Q: What does harmonic transition-state theory on rev-vdW-DF2 give for CH3CH2I* → C2H5* + I* on Cp-precovered Ir(111) (1.9 Cp/nm²) (lateral cell area: 1.61 nm²) (remark: this method missed its lab check on clean surfaces' barriers; the layer has a lower arrangement that the search missed; further bonds break past the saddle)?
A: The log10(kf/s⁻¹) at 200 °C is 10.8, the log10(kf/s⁻¹) at 300 °C is 11.2, the log10(kf/s⁻¹) at 400 °C is 11.5 and the log10 of the reverse rate coefficient in s⁻¹ per surface site at 300 °C, for unit coverages of the reacting species is -0.4.

Q: What does harmonic transition-state theory on optB88-vdW//rev-vdW-DF2 give for the reaction HI* → H* + I* on Rh(111) precovered with 3.0 CH2CHCH2 per nm² (1.01 nm² cell) (remark: the same calculation in rev-vdW-DF2 missed its lab check on clean surfaces' barriers; an adsorbed state may be short-lived; the saddle is mainly another motion than the bond's breaking)?
A: The log10(kf/s⁻¹) at 200 °C is 11.4, the log10(kf/s⁻¹) at 300 °C is 11.5 and the log10(kf/s⁻¹) at 400 °C is 11.6.

Task: estimate the harmonic transition-state theory on r2SCAN+rVV10//rev-vdW-DF2 result for the reaction Ru(tmm)(CO)3* → Ru(CO)3* + tmm* on Ru(10-15) precovered with 8.9 CO per nm² (1.69 nm² cell, tmm: trimethylenemethane) (remark: the same calculation in rev-vdW-DF2 missed its lab check on clean surfaces' barriers; an adsorbed state may be short-lived; the saddle has no imaginary mode on a rigid slab; may be too fast, as any rise to the separated fragments isn't counted).
Answer: log10(kf/s⁻¹) at 200 °C 4.6, log10(kf/s⁻¹) at 300 °C 6.1 and log10(kf/s⁻¹) at 400 °C 7.2

Q: What does harmonic transition-state theory on RPBE//rev-vdW-DF2 give for the reaction Mo(CH2CHCH2)Cp(CO)2* + O* → MoCp(CO)2* + CH2CH(CH2)O* on Mo(321) precovered with 10.8 O per nm² (lateral cell area: 1.67 nm²) (remark: an adsorbed state may be short-lived; it may split as it lands; the barrier may be far too high, as the path may not begin at the reactant's lowest pose; the surface itself rearranges; the program warned about an electronic state; the layer rearranges into a higher form than its reference, and a lower one may exist; the path's real top is probably higher; only an estimate, as no saddle converged; may be too fast, as any rise to the separated fragments isn't counted; further bonds break past the saddle)?
A: The 200 °C forward rate constant per site at unit coverages, log10(k/s⁻¹) is -44.0, the 300 °C forward rate constant per site at unit coverages, log10(k/s⁻¹) is -34.3 and the 400 °C forward rate constant per site at unit coverages, log10(k/s⁻¹) is -27.4.